{"formula": "Ge-substituted GaSb (F-43m, 1.56% Ge occupancy on the Sb site, 2.7×10²⁰ cm⁻³)", "case": "non-SOC calculation, ordered array of charge-neutral dopants, undoped r2SCAN+rVV10 cell parameters", "xc": "LAK on r2SCAN geometries", "remark": "not checked against measurements", "rms hole–impurity matrix element times supercell volume at momentum transfer 0.45 Å⁻¹, 0.22 eV from the band edge [eV Å³]": 36}
{"formula": "InAlP2 (P-4m2) with Mg on 3.12% of the Al sites (3.4×10²⁰ cm⁻³)", "case": "ordered alloy, periodic array of neutral dopants, at the undoped r2SCAN lattice, no spin-orbit coupling", "xc": "LAK on r2SCAN geometries", "remark": "not checked against measurements", "rms hole–impurity matrix element times supercell volume at momentum transfer 0.48 Å⁻¹, 0.17 eV from the band edge [eV Å³]": 100}
{"formula": "Mn-substituted InAs (F-43m, 3.12% Mn occupancy on the In site, 5.6×10²⁰ cm⁻³)", "case": "non-SOC calculation, ordered array of charge-neutral dopants, undoped r2SCAN+rVV10 cell parameters", "xc": "LAK on r2SCAN geometries", "remark": "not checked against measurements", "rms hole–impurity matrix element times supercell volume at momentum transfer 0.52 Å⁻¹, 0.24 eV from the band edge [eV Å³]": 97}